{"formula": "hydroxyl-covered monoclinic HfO₂(1̄11) with OH densities of 2.3 nm⁻² (terminal) and 2.3 nm⁻² (bridging)", "case": "N atom (in C6H16HfN2; bonded to 2 C and Hf, and to Hf of the surface) of the adsorbed product of the step O-H* + O-Hf(NEtMe)3* → (O)2Hf(NEtMe)2* + HNEtMe (earlier: Hf(NEtMe)4 binds at O-H and loses NEtMe as HNEtMe), surface concentration Γ = 0.76 nm⁻²", "xc": "HSE06 ΔSCF on r²SCAN+rVV10 geometries", "remark": "its lab check passed, but had no case like this; the product may have lower forms", "binding energy Eb of the nitrogen 1s level with respect to the vacuum level of the surface without adsorbates (calibrated to one measured line) [eV]": 402.63}
{"formula": "Si dangling bond with one Ge, one O and one Si neighbour near the interface of HfO₂/SiO₂ on (001)-oriented Si₀.₇₅Ge₀.₂₅ strained to Si", "case": "0.6 Å into the Si0.75Ge0.25 from interface 1, the upper (001) face of Si0.75Ge0.25 against SiO2, total charge 0, reaction: Si• + H2 → Si-H + H", "xc": "HISS + transition-state theory with a kT/h prefactor", "remark": "one path at one site in one model; the released atom ends up bonded, not free; the same calculation in HSE06 missed its lab check", "log10 of the forward rate constant (s⁻¹) from the ZPE-corrected barrier at 125 °C": 1.2, "log10 of the forward rate constant (s⁻¹) from the ZPE-corrected barrier at 400 °C": 6.2, "log10 of the ZPE-corrected reverse rate constant in s⁻¹ at 125 °C": 2.0, "log10 of the ZPE-corrected reverse rate constant in s⁻¹ at 400 °C": 6.7}
{"formula": "amorphous indium gallium zinc oxide (In:Ga:Zn = 3:2:1 in atomic ratio) with interstitial hydrogen", "xc": "HSE06 hybrid DFT", "remark": "a learned potential made the glass; not checked against measurements; leaves out levels buried in the valence band; some of its traps are shallow in r2SCAN, and may ionise in a larger cell", "standard deviation over sites of the filled Kohn-Sham defect level (charge -1, as a hydroxyl beside two trapped electrons) [eV]": 0.36}
{"formula": "Fd-3m germanium host with bismuth impurities at 3.12% occupancy of the Ge site (1.4×10²¹ cm⁻³)", "case": "periodically doped with neutral impurities, r2SCAN cell parameters from before doping, excluding SOC, CB edge read at the L point", "xc": "HSE06 on r²SCAN geometries", "remark": "this method missed its lab check; the sampled k-points may miss some valleys", "electron optical effective mass [m0]": 0.200, "bare plasma frequency ωp [eV]": 3.07}
{"formula": "the transition state of the gas-phase protolysis TiCl4 + H2O2 → Ti(OOH)Cl3 + HCl", "case": "singlet path", "xc": "ωB97X-D3(BJ)", "Ti···Cl separation in the bond undergoing cleavage [Å]": 2.60, "Mayer bond order (MBO) of the Ti–Cl bond being broken": 0.55, "H···O separation in the bond undergoing cleavage [Å]": 1.31, "Mayer bond order (MBO) of the H–O bond being broken": 0.33, "Ti-O distance (forming bond) [Å]": 2.03, "MBO(Ti···O) for the bond being formed": 0.93}
{"formula": "indium gallium zinc oxide", "sg": "P2/m, no. 10", "case": "rhodium at the gallium position, ordered cations, spin moment of 0 μB in the +2 charge state and 1 μB in the +1 charge state", "xc": "DD-r²SCAN", "remark": "a lower electronic state was found; such values missed their lab check", "emission linewidth at 0 K for electron capture by the +2 charge state [eV]": 0.56}
{"formula": "a-InZnO (In:Zn = 1:3)", "case": "Zn atom (bonded to 4 O; 3.93 Å from the defect) (the higher in coupling of 2 such) at an O vacancy holding one H (charge +1; as H on metal; the missing O was bonded to 1 In and 3 Zn; nearest metals Zn at 1.9 Å, Zn at 1.9 Å, Zn at 2.5 Å, In at 2.7 Å and In at 3.3 Å)", "xc": "r2SCAN meta-GGA", "remark": "such values missed their lab check; a learned potential made the glass; the structure isn't a minimum in HSE06", "⁶⁷Zn quadrupole coupling C_Q (eQV_zz/h) [MHz]": 19.2, "asymmetry parameter of the nuclear quadrupole interaction": 0.89}
{"formula": "[Ni(C₂H₄NO₂)(H₂O)₄]⁺ dissolved in water", "case": "octahedral, triplet, ligand bound by 1 O on N and 1 carbonyl O, protonated at amide N; ligand, in any protonation state: acetohydroxamate", "xc": "ωB97M-V/SMD//B3LYP-D4 with 12 explicit outer waters", "total intrinsic atomic orbital (IAO) charge on the outer waters [e]": 0.20}
{"formula": "clean NiAl(110)", "case": "I atom (bonded to 2 Ni of the surface; one of 2 alike) of intact adsorbed SiH2I2, surface concentration Γ = 1.08 nm⁻²", "xc": "RPBE ΔSCF on r²SCAN+rVV10 geometries", "remark": "not checked against measurements; partly dissociated, with a bond stretched by over 18%", "I 3d5/2 binding energy shift relative to I bonded to Si in gas-phase SiH₂I₂ (work function of the adsorbate-free surface added) [eV]": -1.92}
{"formula": "N on Sb's site in free-standing monolayer antimonene (buckled honeycomb)", "xc": "HSE06 hybrid DFT", "remark": "such sites, shapes and spins missed their lab check", "total magnetic moment (spin only) in charge state +1 [Bohr magnetons]": 1, "minimum N–Sb distance for defect charge +1 [Å]": 2.13, "net Bader charge of N in the +1 charge state [e]": -1.34, "total magnetic moment (spin only) in charge state 0 [Bohr magnetons]": 0.0, "minimum N–Sb distance for defect charge 0 [Å]": 2.13, "net Bader charge of N in the 0 charge state [e]": -1.46}
{"formula": "gas-phase reaction Ru(dmpd)2 + NH3 → Ru(dmpd)(NH2) + Hdmpd", "case": "dmpd: 2,4-dimethylpentadienyl", "xc": "transition-state theory on ωB97M(2)//PBE0-D3(BJ)", "remark": "not checked against measurements; the saddle lies below the separated products; the barrier from the reactants' complex may be much higher", "log10 of the pseudo-first-order rate coefficient (s⁻¹) at 200 °C under 100 Pa of the co-reactant": -11.3, "log10 of the pseudo-first-order rate coefficient (s⁻¹) at 300 °C under 100 Pa of the co-reactant": -7.4, "log10 of the pseudo-first-order rate coefficient (s⁻¹) at 400 °C under 100 Pa of the co-reactant": -4.8}
{"formula": "a-In–Ga–Zn–O with cation ratio In:Ga:Zn = 4:2:3", "case": "O atom (bonded to 2 In and 2 Zn; 3.27 Å from the defect) at interstitial H (charge +1; as a hydroxyl; nearest metals Zn at 2.3 Å, Zn at 2.4 Å, Zn at 2.8 Å, In at 2.9 Å and Zn at 2.9 Å)", "xc": "LAK on r²SCAN geometries", "remark": "such values missed their lab check; a learned potential made the glass", "¹⁷O quadrupolar coupling constant C_Q [MHz]": 2.07}
{"formula": "bare Cu(111) versus AlN(0001), with NH2 on three in four of the top Al atoms and NH3 on the rest", "case": "initial uptake of HfCl4 after the inhibitor butylphosphonic acid (100 Pa; a layer with a one-molecule gap in each cell wherever it stays), precursor at 10 Pa", "xc": "transition-state theory on optB88-vdW//r²SCAN+rVV10 (no better than guessing on published processes)", "remark": "r2SCAN+rVV10 missed its lab check on sticking probabilities; first steps on ideal surfaces, not a film's selectivity; this approach missed its lab check on selectivity; uptake on Cu(111) is rough", "log10(R_Cu(111)/R_AlN) for uptake at 150 °C": -10.3, "log10(R_Cu(111)/R_AlN) for uptake at 250 °C": -8.9, "log10(R_Cu(111)/R_AlN) for uptake at 350 °C": -7.5}
{"formula": "the 180° domain wall on (11-20) in wurtzite Zn0.917Ca0.083O", "case": "the armchair inversion boundary, one random arrangement of 240 sites", "xc": "PBEsol on r²SCAN+rVV10 geometries", "remark": "not checked against measurements", "DW energy [mJ/m²]": 165, "average activation energy per unit wall area for moving a flat domain wall by one step [mJ/m²]": 111}
{"formula": "adsorbed atomic H on clean monoclinic ZrO₂(1̄11)", "case": "at an adsorbate coverage of 0.75 per square nanometre", "xc": "r²SCAN+rVV10", "remark": "not checked against measurements; a self-trapped state could be lower; the gap nearly closes, so it's sensitive to the cell and method", "ΔE_ads (negative means binding) [eV]": -1.33, "adsorption energy with respect to 1/2 H₂(g) [eV]": 1.00}
{"formula": "sphalerite zinc(II) selenide", "case": "sodium at the zinc position", "xc": "HSE06 hybrid DFT", "dNN(Na–Se) at q = 0 [Å]": 2.64, "displacement of Na from the lattice site in charge state 0 [Å]": 0.16}